We ran LAK on r2SCAN geometries on an In atom (bonded to 5 O; 3.64 Å from the defect) at interstitial H (charge +1; as a hydroxyl; nearest metals Zn at 2.3 Å, In at 2.5 Å, In at 2.6 Å, Ga at 2.8 Å and Zn at 3.0 Å) in non-crystalline InGaZnO4 (remark: such values missed their lab check, which had only other elements; a learned potential made the glass) and found that its ¹¹⁵In nuclear quadrupole coupling constant (C_Q) is 239 MHz. We ran DFT-r2SCAN on an In atom (bonded to 6 O at 2.07 to 2.54 Å) in a-InGaO (In:Ga = 3:1) (quenched, defect-free, sample ID 1) (remark: such values missed their lab check, which had only other elements; a learned potential made the glass; the sign means little, as η is near 1) and found that its ¹¹⁵In nuclear quadrupole coupling constant (C_Q) is -204 MHz and its electric-field-gradient (EFG) asymmetry η is 0.91. When an In atom (bonded to 4 O; to 5 O without the defect; 3.94 Å from the defect) at an O vacancy holding one H (charge -1; as H on metal; the missing O was bonded to 3 In; nearest metals In at 2.1 Å, In at 2.1 Å, In at 3.1 Å, In at 3.6 Å and Ga at 3.7 Å) in non-crystalline In–Ga–Zn oxide with [In]:[Ga]:[Zn] = 10:1:1 is calculated with LAK on r2SCAN geometries (remark: such values missed their lab check, which had only other elements; a learned potential made the glass; it may ionize in a larger cell; metals trap two of the electrons, and in HSE06 such forms are almost never as stable as charge +1; includes a lasting rearrangement of the glass), the ¹¹⁵In nuclear quadrupole coupling constant (C_Q) is -164 MHz. We ran HSE06 on r2SCAN geometries on an In atom (bonded to 6 O at 2.14 to 2.23 Å) in non-crystalline In–Ga–Zn oxide with [In]:[Ga]:[Zn] = 3:1:2 (quenched, defect-free, sample ID 7) (remark: such values missed their lab check, which had only other elements; a learned potential made the glass; the sign means little, as η is near 1) and found that its ¹¹⁵In nuclear quadrupole coupling constant (C_Q) is -118 MHz. When an In atom (bonded to 6 O at 2.07 to 2.38 Å) in non-crystalline In–Ga–Zn oxide with [In]:[Ga]:[Zn] = 1:1:2 (quenched, defect-free, sample ID 6) is calculated with r2SCAN with semicore states (remark: such values missed their lab check, which had only other elements; a learned potential made the glass), the ¹¹⁵In nuclear quadrupole coupling constant (C_Q) is -284 MHz. When an In atom (bonded to 6 O and 1 H; to 6 O without the defect; 2.44 Å from the defect) at interstitial H (charge -1; as H on metal; nearest metals Zn at 1.6 Å, In at 2.0 Å, In at 2.4 Å, Zn at 2.8 Å and Ga at 3.7 Å) in non-crystalline In–Ga–Zn oxide with [In]:[Ga]:[Zn] = 2:1:1 is calculated with DFT-r2SCAN (remark: such values missed their lab check, which had only other elements; a learned potential made the glass; usually not the lowest form at this charge; includes a lasting rearrangement of the glass), the ¹¹⁵In nuclear quadrupole coupling constant (C_Q) is 211 MHz and the electric-field-gradient (EFG) asymmetry η is 0.70. When an In atom (bonded to 6 O at 2.09 to 2.24 Å) in non-crystalline In2O3 (quenched, defect-free, sample ID 1) is calculated with DFT-r2SCAN (remark: such values missed their lab check, which had only other elements; a learned potential made the glass), the ¹¹⁵In nuclear quadrupole coupling constant (C_Q) is -93 MHz and the electric-field-gradient (EFG) asymmetry η is 0.68. When an In atom (bonded to 5 O; 2.74 Å from the defect) at interstitial H (charge +1; as a hydroxyl; nearest metals In at 2.5 Å, Ga at 2.6 Å, In at 2.7 Å, In at 2.7 Å and In at 2.8 Å) in non-crystalline In–Ga–Zn oxide with [In]:[Ga]:[Zn] = 3:1:1 is calculated with DFT-r2SCAN (remark: such values missed their lab check, which had only other elements; a learned potential made the glass), the ¹¹⁵In nuclear quadrupole coupling constant (C_Q) is 178 MHz and the electric-field-gradient (EFG) asymmetry η is 0.77. When an In atom (bonded to 5 O; to 6 O without the defect; 2.13 Å from the defect) at an O vacancy (charge 0; the missing O was bonded to 4 In; nearest metals In at 1.5 Å, In at 2.1 Å, In at 2.2 Å, In at 2.6 Å and Zn at 3.7 Å) in non-crystalline In–Ga–Zn oxide with [In]:[Ga]:[Zn] = 5:1:6 is calculated with LAK on r2SCAN geometries (remark: such values missed their lab check, which had only other elements; a learned potential made the glass), the ¹¹⁵In nuclear quadrupole coupling constant (C_Q) is -188 MHz. When an In atom (bonded to 5 O at 2.07 to 2.21 Å) in amorphous In-Ga-Zn oxide (In:Ga:Zn = 2:3:1) (defect-free, quenched sample 1) is calculated with r2SCAN with semicore states (remark: such values missed their lab check, which had only other elements; a learned potential made the glass), the ¹¹⁵In nuclear quadrupole coupling constant (C_Q) is -160 MHz. We ran LAK on r2SCAN geometries on an In atom (bonded to 6 O; 3.82 Å from the defect) at interstitial H (charge -1; as a hydroxyl; nearest metals Ga at 2.4 Å, Ga at 2.4 Å, Ga at 2.6 Å, In at 2.9 Å and In at 3.1 Å) in a-InGaO (In:Ga = 1:1) (remark: such values missed their lab check, which had only other elements; a learned potential made the glass; it may ionize in a larger cell; metals trap two of the electrons, and in HSE06 such forms are almost never as stable as charge +1; includes a lasting rearrangement of the glass) and found that its ¹¹⁵In nuclear quadrupole coupling constant (C_Q) is -352 MHz. When an In atom (bonded to 6 O; 2.78 Å from the defect) at interstitial H (charge +1; as a hydroxyl; nearest metals In at 2.5 Å, In at 2.7 Å, In at 2.8 Å, Zn at 2.8 Å and In at 2.9 Å) in non-crystalline In–Ga–Zn oxide with [In]:[Ga]:[Zn] = 2:1:2 is calculated with HSE06 on r2SCAN geometries (remark: such values missed their lab check, which had only other elements; a learned potential made the glass; includes a lasting rearrangement of the glass), the ¹¹⁵In nuclear quadrupole coupling constant (C_Q) is 333 MHz. We ran DFT-r2SCAN on an In atom (bonded to 5 O; 3.50 Å from the defect) at an O vacancy holding one H (charge -1; as H on metal; the missing O was bonded to 2 In, 1 Ga and 1 Zn; nearest metals Zn at 1.8 Å, In at 1.8 Å, Zn at 2.5 Å, In at 2.7 Å and In at 3.5 Å) in non-crystalline In–Ga–Zn oxide with [In]:[Ga]:[Zn] = 4:1:1 (remark: such values missed their lab check, which had only other elements; a learned potential made the glass; it may ionize in a larger cell; metals trap two of the electrons, and in HSE06 such forms are almost never as stable as charge +1) and found that its ¹¹⁵In nuclear quadrupole coupling constant (C_Q) is -239 MHz and its electric-field-gradient (EFG) asymmetry η is 0.82.